Computed values

At the LDA level, Ni<sub>6</sub>Co<sub>8</sub>AlRu (I4/mmm) (remark: doubtful: it includes the strain energy of another functional's geometry) shows a ΔE<sub>mix</sub> vs. P4/mmm Ni<sub>3</sub>Co<sub>4</sub>Al and P4/mmm Ni<sub>3</sub>Co<sub>4</sub>Ru of -10.70 meV atom⁻¹.